Simulation summary

Ag1 Al2 Cu1 Te4 (space group I$\bar{4}$2m)
functional: r2SCAN+rVV10
mean Bader charge (Ag): 0.11 e
mean Bader charge (Cu): 0.22 e
mean Bader charge (Al): 1.97 e
mean Bader charge (Te): -1.07 e

BiFeO4 (space group I41md)
functional: r2SCAN+U
bulk modulus: 169 GPa

In2 Pb1 Te4 Th1 (space group P2/m)
functional: r2SCAN+rVV10 shifted to the HSE06 gap
refractive index at 589 nm (along b): 4.64
refractive index at 589 nm (at 20° from c): 4.67
refractive index at 589 nm (at 38° from a): 5.16

PuI3 (space group R-3)
functional: r2SCAN+rVV10
nearest neighbours (Pu–I): 3.10 Å

Ag1 Cu7 (space group Cmmm)
functional: r2SCAN
remark: metallic, and in good metals electrons carry most of the heat
bulk over shear modulus: 3.32
longitudinal sound speed: 4.77 km/s
transverse sound speed: 2.21 km/s
mean sound speed: 2.49 km/s
Debye temperature: 322 K
minimum lattice thermal conductivity: 0.96 W/(m K)

B7 Fe1 Hf3 (space group Cmcm)
functional: r2SCAN
states at the Fermi level: 0.27 per eV per atom

ordered Mg$_{2.5}$Zn$_{0.5}$In (space group I4/mmm)
functional: r2SCAN
absorption of a small sphere in water (400 to 700 nm): 5.4 μm²/μm³
absorption of a small sphere in water (700 to 1350 nm): 1.6 μm²/μm³

Br5 Na2 Pd1 (space group Cmcm)
functional: r2SCAN+rVV10
interband ε2 (0.5 eV): 0.02
interband ε2 (0.75 eV): 0.23
interband ε2 (1 eV): 0.66
interband ε2 (1.25 eV): 1.2
interband ε2 (1.5 eV): 1.6
interband ε2 (2 eV): 4.7